DFT results

| compound | case | theory | remark | offset ΔQ of the potential energy curve minima for charge states +2 and +1 [amu^½ Å] | max. atomic displacement, +2/+1 [Å] |
|---|---|---|---|---|---|
| low quartz (SiO₂) | As-on-O substitution (As_O), total spin moment of 1 μB in the +2 charge state and 0 μB in the +1 charge state, with a metastable structure in the +2 charge state | HISS | the spin is unsure; a lower state was found | 8.30 | 0.61 |